Calculated properties

* MgCd2Se3 (Cc): PET-OMat-S (machine-learned potential) E_form -0.8 eV atom⁻¹
* Pb2SeTe (P4/nmm), +1.6% biaxial strain in the (001) plane: PET-OMat-S (machine-learned potential) cell volume per atom 34 Å³ per atom
* Cd2OS (P3m1), at p = 1.5 GPa: PBEsol cell volume per atom 20 Å³ per atom
* GaAlP2 (R3m): r²SCAN E − E(P-4m2) -1.05 meV per atom